Task: estimate the HSE result for Cr adatom on a freestanding 1T-phase SnS2 monolayer (remark: the adatom has sunk in, nearly as a split interstitial; a hybrid suits the metal reservoir poorly; not checked against measurements).
Answer: uncharged-defect formation energy (μ_Cr from bulk bcc Cr) 0.20 eV

Q: What does rev-vdW-DF2 give for paired Fe_Mo and O_S substitutionals at adjacent sites in free-standing monolayer 2H-MoS2 (remark: a lower bound, as the guest's own compounds aren't counted; not checked against measurements)?
A: The formation energy in the neutral charge state (Mo-rich, bcc Fe and O2 gas as the Fe and O reservoirs) is 0.53 eV and the formation energy in the neutral charge state (S-rich, bcc Fe and O2 gas as the Fe and O reservoirs) is -0.81 eV.